Calculated properties

Calculations on MnFe4 (I4/mmm) with MEAM (force field) (remark: doubtful: it relaxed to a cell whose proportions differ from the given one's by over 8%) yield a bulk elastic modulus of 164 GPa.

Calculations on ordered RuCl1.5Br1.5 (Amm2) with vdW-DF-C09 yield a heat of formation of -0.95 eV/atom.

Calculations on 2H-silver gallate (-1.2% biaxial strain in the (0001) plane) with GGA-PBE yield a calculated minimum direct band gap of 1.635 eV. When unstrained AgGaO2 (β, cristobalite structure, Pna21) is measured, the band gap is 2.18 eV.

With EAM (force field), we obtain for Fe3CoPt3Ni5 (Pmmm) a V/N of 11.8 Å^3/atom.

With GGA-PBE, we obtain for B1 indium mononitride (started as rocksalt) a DOS within ~0.4 eV of EF of 0.039 states/eV per atom and an energy difference ΔE with respect to the zincblende phase of 204.5 meV atom⁻¹.

Calculations on LuRe6Sn6 (P6/mmm) with r²SCAN yield a DOS within ~0.4 eV of EF of 0.737 states/eV per atom.

Calculations on Li2SnCl6 (Fm-3m) with GGA-PBEsol yield a heat of formation of -1.20 eV/atom.

Calculations on ordered W0.5Mo0.5S2 (P-6m2) (+1.2% uniaxial strain along [0001]) with optB88-vdW yield an energy relative to the unstrained structure of 0.404 meV atom⁻¹ and a tension-positive uniaxial stress of 0.558 GPa.

Calculations on Li4TiO4 (lithium orthotitanate) (Cmcm) (+1% uniaxial strain along [001], other dimensions held) with HSE03 yield a calculated minimum direct band gap of 6.111 eV.

With SevenNet-0 (machine-learned potential), we obtain for K3TaNb2O9 (Cmmm) a V/N of 13.3 Å^3/atom.

Calculations on NbTi3O8 (Immm) (-1.5% biaxial strain in the (001) plane, other dimensions held) with GGA-PBEsol yield a mean nearest-neighbour distance of 1.945 angstrom, a minimum first-shell distance around Ti of 1.922 angstrom and a longest center-to-vertex distance in the Ti coordination polyhedron of 1.980 angstrom.

With r²SCAN, we obtain for Na2Hf3Cl8 (R3m) a calculated electronic band gap of 0.54 eV.